Crystal, Space group, System, Theory, Remark, Result
CdZn5Mg3Se9, P31m, -, r²SCAN, -, hole eff. mass (directional harmonic avg.) 0.356 m0; formation energy referenced to the P3m1 phases of MgCd2Se3 and MgZn2Se3 1.695 meV/atom
Ba2Zn2PAsO, Cm, -, PBEsol, doubtful, hole eff. mass (directional harmonic avg.) 0.408 m0
Be3Li6Si2Ge, Imm2, -, WC, doubtful: the gap is so narrow that the bands may be inverted, hole eff. mass (directional harmonic avg.) 0.115 m0
K3AgH4, Imm2, -, r²SCAN, doubtful, hole eff. mass (directional harmonic avg.) 1.479 m0
InScS3, Cmc2_1, "nanosheet, 2 layers", r2SCAN+D3(BJ), -, hole eff. mass (directional harmonic avg.) 1.340 m0
SnZrS4, C2/m, -, r2SCAN+rVV10, "doubtful: differences from other cells or methods may come from unequal k-meshes, smearings or other settings", hole eff. mass (directional harmonic avg.) 0.764 m0
FrSnAs, P63mc, -, r²SCAN, -, hole eff. mass (directional harmonic avg.) 0.239 m0
TiBaP2O8, P-3, -, PBEsol, -, hole eff. mass (directional harmonic avg.) 2.712 m0; 50th-percentile optical transition energy 8.586 eV
Sc4Si3GeO14, R-3m, -, r²SCAN, -, hole eff. mass (directional harmonic avg.) 1.496 m0; 50th-percentile optical transition energy 9.469 eV; formation energy referenced to the Fd-3m phases of Sc2Si2O7 and Sc2Ge2O7 1.631 meV/atom
InGaAl3Sb5, Cm, -, PBEsol, -, hole eff. mass (directional harmonic avg.) 0.119 m0; VRH shear modulus G 27.35 GPa; polycrystalline Young's modulus (Hill) 69.60 GPa; Poisson's ratio from the Hill-averaged bulk and shear moduli 0.273; Vickers hardness (empirical model) 4.129 GPa
BiAlPt2Zr2, I-42d, -, r²SCAN, -, hole eff. mass (directional harmonic avg.) 0.651 m0
PdTl2BrCl5, I4mm, -, mTASK, -, hole eff. mass (directional harmonic avg.) 1.492 m0
GaBiO3, Cm, -, r²SCAN, -, hole eff. mass (directional harmonic avg.) 0.963 m0
SnZrSr2O6, P2_1/c, -, r2SCAN+D3(BJ)-ATM, doubtful, hole eff. mass (directional harmonic avg.) 2.439 m0
Zn3BeSe3S, R3m, -, PBEsol, -, hole eff. mass (directional harmonic avg.) 0.335 m0; VRH shear modulus G 34.74 GPa; polycrystalline Young's modulus (Hill) 89.72 GPa; highest phonon frequency at q = 0 for the cell used in the calculation 477.1 cm-1; formation energy referenced to the P-43m phases of BeZn3Se4 and BeZn3S4 7.544 meV/atom; Poisson's ratio from the Hill-averaged bulk and shear moduli 0.291
InZnCsP2, C2/m, -, LDA, -, hole eff. mass (directional harmonic avg.) 0.672 m0
CdAgCuSiS2Te2, C2, -, r²SCAN, -, hole eff. mass (directional harmonic avg.) 0.516 m0; formation energy referenced to the Fmm2 phases of Cu2CdSiS2Te2 and Ag2CdSiS2Te2 -1.562 meV/atom
BaGa2Se4, Cccm, -, PBEsol, -, hole eff. mass (directional harmonic avg.) 0.617 m0; VRH shear modulus G 16.04 GPa; polycrystalline Young's modulus (Hill) 40.79 GPa; Poisson's ratio from the Hill-averaged bulk and shear moduli 0.272; longitudinal acoustic velocity (polycrystalline average) 3.210 km/s; aggregate shear-wave velocity VS 1.797 km/s
GaZn2AgS4, I-42m, -, HLE16, -, hole eff. mass (directional harmonic avg.) 1.009 m0
AlOCl, Pca2_1, "nanosheet, 1 layer", LDA, doubtful, hole eff. mass (directional harmonic avg.) 1.436 m0
Ba4SbAsH2, Imma, -, HSE06, -, hole eff. mass (directional harmonic avg.) 0.408 m0; formation energy referenced to the P4/nmm phases of Ba2SbH and Ba2AsH 8.550 meV/atom
InCaO2Cl, C2/m, -, OFR2, doubtful, hole eff. mass (directional harmonic avg.) 4.913 m0
SnO2, I4_1/amd, -, LAK, doubtful, hole eff. mass (directional harmonic avg.) 3.114 m0
Pb3Se2Br2, P-1, -, LDA, -, hole eff. mass (directional harmonic avg.) 0.401 m0
Zn2PAt, I-42d, -, r²SCAN, -, hole eff. mass (directional harmonic avg.) 0.268 m0
Ga3AlAg4Se8, P1, -, HSE06, -, hole eff. mass (directional harmonic avg.) 0.370 m0; formation energy referenced to the Pna21 phases of AgAlSe2 and AgGaSe2 0.566 meV/atom
BiBaSbB2O7, R3, -, HSE06, -, hole eff. mass (directional harmonic avg.) 1.161 m0
InAlGaP2As, C2, -, PBEsol, -, hole eff. mass (directional harmonic avg.) 0.198 m0; VRH shear modulus G 39.20 GPa; polycrystalline Young's modulus (Hill) 99.98 GPa; highest phonon frequency at q = 0 for the cell used in the calculation 404.6 cm-1; formation energy referenced to the Imm2 phases of InAl2P2As and InGa2P2As 1.915 meV/atom; Poisson's ratio from the Hill-averaged bulk and shear moduli 0.275
Al3Ga2As4Sb, Imm2, -, r²SCAN, -, hole eff. mass (directional harmonic avg.) 0.207 m0
CsSnBiI4Br2, Cc, -, r²SCAN, -, hole eff. mass (directional harmonic avg.) 3.157 m0
K4ZnAsP, R3m, -, PBEsol, doubtful, hole eff. mass (directional harmonic avg.) 2.252 m0
Li2PbGeS2Se2, P2, -, AM05, -, hole eff. mass (directional harmonic avg.) 0.564 m0